Simulation summary

compound, case, functional, remark, shortest bond length In-O [Å], longest bond length In-O [Å]
bixbyite (Ia-3) In2O3 with a hydroxylated (111) face carrying bridging OH at an areal density of 3.4 nm⁻², "surface In atom (bonded to 5 O; 1.5 Å below the adsorbate-free surface's top heavy atom) beside the adsorbed product of the step O-H* + Si2Cl6 → O-Si(SiCl3)Cl2* + HCl (SiCl3 = trichlorosilyl), surface concentration Γ = 0.56 nm⁻²", r²SCAN+rVV10, the product may have lower forms, 2.09, 2.27